Calculated properties

K2LiYBi2 in No. 115; HSE06 with spin-orbit coupling; HSE06 direct–fundamental gap difference including SOC 0.12 eV; E_g(HSE06) − E_g(HSE06+SOC) 0.34 eV
fergusonite lutetium niobate in No. 15; HSE06 with spin-orbit coupling; HSE06 direct–fundamental gap difference including SOC 0.11 eV; E_g(HSE06) − E_g(HSE06+SOC) 0.00 eV
K2LaBiTe4 in No. 10; HSE06 with spin-orbit coupling; HSE06 direct–fundamental gap difference including SOC 0.14 eV; E_g(HSE06) − E_g(HSE06+SOC) 0.68 eV
rubidium lead trichloride in No. 62; HSE06 with spin-orbit coupling; HSE06 direct–fundamental gap difference including SOC 0.19 eV; E_g(HSE06) − E_g(HSE06+SOC) 0.63 eV
BaMgSi in No. 62; HSE06 with spin-orbit coupling; HSE06 direct–fundamental gap difference including SOC 0.00 eV; E_g(HSE06) − E_g(HSE06+SOC) 0.01 eV
rubidium tetrabromoaurate in No. 14; HSE06 with spin-orbit coupling; HSE06 direct–fundamental gap difference including SOC 0.06 eV; E_g(HSE06) − E_g(HSE06+SOC) 0.05 eV
CaBi2Te2S2 in No. 166; HSE06 with spin-orbit coupling; HSE06 direct–fundamental gap difference including SOC 0.00 eV; E_g(HSE06) − E_g(HSE06+SOC) 1.04 eV
cesium germanium iodide in No. 160; HSE06 with spin-orbit coupling; HSE06 direct–fundamental gap difference including SOC 0.01 eV; E_g(HSE06) − E_g(HSE06+SOC) 0.13 eV
Cs2AgCl4 in No. 65; HSE06 with spin-orbit coupling; HSE06 direct–fundamental gap difference including SOC 0.10 eV; E_g(HSE06) − E_g(HSE06+SOC) 0.00 eV
defect chalcopyrite CdGa2Te4 in I-4; HSE06 with spin-orbit coupling; HSE06 direct–fundamental gap difference including SOC 0.06 eV; E_g(HSE06) − E_g(HSE06+SOC) 0.31 eV
Cs2CuInCl6 in Fm-3m; HSE06 with spin-orbit coupling; HSE06 direct–fundamental gap difference including SOC 0.00 eV; E_g(HSE06) − E_g(HSE06+SOC) 0.01 eV
PbFCl-type lead fluoroiodide; HSE06 with spin-orbit coupling; HSE06 direct–fundamental gap difference including SOC 0.00 eV; E_g(HSE06) − E_g(HSE06+SOC) 0.40 eV
Cu2MgSiTe4 in No. 121; HSE06 with spin-orbit coupling; HSE06 direct–fundamental gap difference including SOC 0.08 eV; E_g(HSE06) − E_g(HSE06+SOC) 0.22 eV
LuHfNbO6 in Pc; HSE06 with spin-orbit coupling; HSE06 direct–fundamental gap difference including SOC 0.09 eV; E_g(HSE06) − E_g(HSE06+SOC) 0.01 eV
sperrylite (platinum diarsenide); HSE06 with spin-orbit coupling; HSE06 direct–fundamental gap difference including SOC 0.74 eV; E_g(HSE06) − E_g(HSE06+SOC) -0.02 eV
SrBi2Te4 in No. 166; HSE06 with spin-orbit coupling; HSE06 direct–fundamental gap difference including SOC 0.00 eV; E_g(HSE06) − E_g(HSE06+SOC) 1.01 eV